When Mo(N(CH3)2)2 adsorbed on Si-terminated hexagonal MoSi2(10-11) is calculated with rev-vdW-DF2, the d<sub>min</sub>(Mo–Si), adsorbate Mo to surface Si is 2.58 angstrom, the shortest bond from adsorbate Mo to surface Mo is 2.59 angstrom, the d<sub>min</sub>(N–Si), adsorbate N to surface Si is 1.91 angstrom, the length of the longest Mo-N bond within the adsorbed species is 2.25 angstrom and the length of the longest C-N bond within the adsorbed species is 1.48 angstrom. When MoI on the Si-terminated (110) surface of Mo<sub>5</sub>Si<sub>3</sub> is calculated with rev-vdW-DF2, the d<sub>min</sub>(Mo–Si), adsorbate Mo to surface Si is 2.37 angstrom, the shortest bond from adsorbate Mo to surface Mo is 2.83 angstrom, the d<sub>min</sub>(I–Mo), adsorbate I to surface Mo is 2.82 angstrom and the adsorbate Mo–I bond length is 2.83 angstrom. We ran rev-vdW-DF2 on MoI<sub>3</sub> on the Si-terminated (110) surface of Mo<sub>3</sub>Si and found that its d<sub>min</sub>(Mo–Si), adsorbate Mo to surface Si is 2.43 angstrom, its shortest bond from adsorbate Mo to surface Mo is 2.67 angstrom, its d<sub>min</sub>(I–Si), adsorbate I to surface Si is 2.87 angstrom, its d<sub>min</sub>(I–Mo), adsorbate I to surface Mo is 2.92 angstrom and its length of the longest Mo-I bond within the adsorbed species is 3.05 angstrom. When MoO<sub>2</sub>Cl<sub>2</sub> adsorbed on the Mo(110) surface precovered with 10.7 × 10^14 Si atoms/cm² (1.12 nm² cell) is calculated with rev-vdW-DF2 (remark: an adsorbed state may be short-lived), the d<sub>min</sub>(Mo–Si), adsorbate Mo to surface Si is 2.54 angstrom, the d<sub>min</sub>(Cl–Si), adsorbate Cl to surface Si is 2.19 angstrom, the d<sub>min</sub>(O–Si), adsorbate O to surface Si is 1.65 angstrom, the length of the longest Mo-Cl bond within the adsorbed species is 2.60 angstrom and the length of the longest Mo-O bond within the adsorbed species is 1.95 angstrom.